Calculated properties

NbRhTaTi (space group P4mm)
functional: PET-OMat-S (machine-learned potential)
elastic constant C44: 69.06 GPa
Poisson's ratio (Hill average): 0.366
longitudinal speed of sound in a polycrystal: 4.853 km/s
transverse speed of sound in a polycrystal: 2.229 km/s
elastic Debye temperature: 292.4 K

Ga$_{5}$In$_{2}$P$_{3}$Sb$_{4}$ (space group R3m)
functional: PET-MAD-S 1.6 (machine-learned potential)
elastic constant C44: 28.45 GPa
Poisson's ratio (Hill average): 0.264
Vickers hardness (empirical estimate): 4.847 GPa

RuV$_{8}$ (space group I4/mmm)
functional: MACE-MPA-0 (machine-learned potential)
elastic constant C44: 48.41 GPa
Poisson's ratio (Hill average): 0.363
longitudinal speed of sound in a polycrystal: 6.543 km/s
transverse speed of sound in a polycrystal: 3.032 km/s
elastic Debye temperature: 428.0 K

B$_{4}$Ga$_{3}$P$_{7}$ (space group I-4m2)
functional: PET-OMat-S (machine-learned potential)
elastic constant C44: 94.68 GPa
Poisson's ratio (Hill average): 0.217
Vickers hardness (empirical estimate): 12.08 GPa

Ir4Zn5 (space group I4/mmm)
functional: PET-OMat-S (machine-learned potential)
elastic constant C44: 91.75 GPa
Poisson's ratio (Hill average): 0.322
longitudinal speed of sound in a polycrystal: 4.395 km/s
transverse speed of sound in a polycrystal: 2.252 km/s
elastic Debye temperature: 310.4 K

Ag$_{2}$GeHgS$_{4}$ (space group I-4)
functional: PET-OMAD-S (machine-learned potential)
elastic constant C44: 20.61 GPa
highest zone-centre vibration of the computed cell: 352.0 cm⁻¹
Poisson's ratio (Hill average): 0.386
longitudinal speed of sound in a polycrystal: 3.806 km/s
transverse speed of sound in a polycrystal: 1.640 km/s
elastic Debye temperature: 195.5 K

Al$_{4}$Co$_{2}$NiRh (space group R-3m)
functional: MACE-MPA-0 (machine-learned potential)
elastic constant C44: 76.38 GPa
Poisson's ratio (Hill average): 0.293

Ti$_{2}$V$_{2}$W$_{3}$ (space group R-3m)
functional: PET-OMat-S (machine-learned potential)
elastic constant C44: 45.81 GPa
Poisson's ratio (Hill average): 0.397
longitudinal speed of sound in a polycrystal: 4.688 km/s
transverse speed of sound in a polycrystal: 1.939 km/s
elastic Debye temperature: 262.3 K

CaZnCl4 (space group I41/a)
functional: PBEsol
elastic constant C44: 12.63 GPa
highest zone-centre vibration of the computed cell: 295.6 cm⁻¹
Poisson's ratio (Hill average): 0.334
longitudinal speed of sound in a polycrystal: 4.565 km/s
transverse speed of sound in a polycrystal: 2.278 km/s
elastic Debye temperature: 268.9 K

LiNbO3-type ZnSnO3 (space group R3c)
functional: SevenNet-0 (machine-learned potential)
elastic constant C44: 60.67 GPa
Poisson's ratio (Hill average): 0.330
longitudinal speed of sound in a polycrystal: 6.246 km/s
transverse speed of sound in a polycrystal: 3.148 km/s
elastic Debye temperature: 462.2 K

ZrW2Cr2MoN6 (space group P312)
functional: MACE-MPA-0 (machine-learned potential)
elastic constant C44: 79.07 GPa
highest zone-centre vibration of the computed cell: 611.2 cm⁻¹
Poisson's ratio (Hill average): 0.341
longitudinal speed of sound in a polycrystal: 6.570 km/s
transverse speed of sound in a polycrystal: 3.229 km/s
elastic Debye temperature: 502.0 K

Al$_{2}$O$_{6}$W (space group P-31m)
functional: PET-OMAD-S (machine-learned potential)
elastic constant C44: 215.7 GPa
Poisson's ratio (Hill average): 0.227
longitudinal speed of sound in a polycrystal: 8.471 km/s
transverse speed of sound in a polycrystal: 5.036 km/s
elastic Debye temperature: 788.1 K